Calculated properties

formula, symmetry, case, functional, barrier for electrons from GaAs by HSE06 [eV], barrier for holes from GaAs by HSE06 [eV], limiting barrier from GaAs by HSE06 [eV]
BiCl₃(010) surface, Cmcm, against: GaAs, "band alignment (HSE06, as a correction to r²SCAN+rVV10)", -0.97, 3.28, -0.97
LiBiCdCl₆(0001) surface, P312, against: GaAs, "band alignment (HSE06, as a correction to r²SCAN+rVV10)", -0.80, 3.23, -0.80